First-principles data

Si$_2$N$_2$O on a Si(001) substrate, Si dangling bond (backed by three Si, a centre of the Pb family) with N in place of the Si near the interface, 0.9 Å into the Si from interface 1; HISS (remark: one site in one model; the defect moves or rebonds away from this site; the same calculation in HSE06 missed its lab check); thermodynamic transition level ε(+2/0) relative to the Si valence band maximum: 0.52 eV
acetylacetone (enol) adsorbed on hydroxylated monoclinic ZrO2(-111), with 2.3 terminal OH, 2.3 bridging OH and 2.3 H2O per nm², coverage 0.75 per nm², intact; r2SCAN+rVV10 (remark: at best metastable, as a reacted form is lower in r2SCAN+rVV10); shortest bond from adsorbate O to surface Zr: 2.28 Å; shortest donor-H-to-acceptor distance in O-H···O hydrogen bonds from the surface: 1.87 Å; largest change in O–H bond distance upon adsorption: -0.036 Å; largest change in C-C bond length on adsorption: -0.014 Å